Calculated properties

Task: estimate the r²SCAN result for LaPdGaAl2 in Imm2.
Answer: density of states within about 0.2 eV of the Fermi energy 0.446 states/eV per atom, Drude ħω_p (rms average over x, y and z) 4.638 eV and direction-averaged ρλ 14.55 10⁻¹⁶ Ω m²

Task: estimate the PBEsol result for B2 NiMn in Pm-3m (+1.6% uniaxial strain along [110], other dimensions held).
Answer: density of states within about 0.2 eV of the Fermi energy 0.782 states/eV per atom, mean Fermi speed 3.246 10⁵ m/s, near-E_F spin polarization -64.98 %, largest local spin magnetic moment μ_spin 3.448 Bohr magnetons, energy difference ΔE with respect to the unstrained lattice 2.603 meV atom⁻¹ and σ_uniaxial (tensile > 0) 4.383 GPa

Q: What does PBEsol give for SrCa2Si in P4/mmm (in the SrCa2Ga lattice)?
A: The density of states within about 0.2 eV of the Fermi energy is 0.888 states/eV per atom, the mean Fermi speed is 3.534 10⁵ m/s, the Drude ħω_p (rms average over x, y and z) is 3.659 eV, the basal-plane Drude plasma energy ħω_p is 3.705 eV, the unscreened plasma frequency along c is 3.563 eV and the direction-averaged ρλ is 18.03 10⁻¹⁶ Ω m².

Task: estimate the PBEsol result for K3ZnF6 in P-1 (ε_biax = -3% in the (001) plane) (remark: doubtful: a missing or small moment may come from starting with too little spin, or none).
Answer: density of states within about 0.2 eV of the Fermi energy 1.000 states/eV per atom